DFT results

Ti substituting for Cu at the (211) twin boundary in θ-CuAl2, one solute atom per 0.74 nm² | PBEsol (remark: not checked against measurements; a lower, rearranged form isn't counted) | solute binding energy at the most stable site relative to a substitutional site in bulk CuAl2, negative if bound -0.62 eV
Si substituting for Cu at the metastable form of the coincidence interface of Al-terminated θ-CuAl2(001) with Ta-terminated WC-type TaN(0001), substituting for Cu 3.7 Å from the interface plane, one solute atom per 1.08 nm², matched at 3:15 surface cells, rotated by 15°, TaN strained by 0.1% and -3.7% | r²SCAN (remark: not checked against measurements; an idealized interface, with no sites tried inside the TaN; the clean interface may be only metastable; the solute relaxes over 1 Å off that site) | ΔE_seg from a substitutional site in bulk CuAl2 (negative = attractive) -0.02 eV
Cl substituting for Cu at the coincidence interface of Al-terminated θ-CuAl2(001) with Ti(0001), one solute atom per 1.08 nm², matched at 3:15 surface cells, rotated by 15°, Ti strained by 0.1% and -3.6% | PBEsol (remark: not checked against measurements; an idealized interface, with no sites tried inside the Ti; the partner has distorted; the interface was relaxed in a higher electronic state; the solute relaxes over 1 Å off that site) | solute binding energy at the most stable site relative to a substitutional site in bulk CuAl2, negative if bound -2.48 eV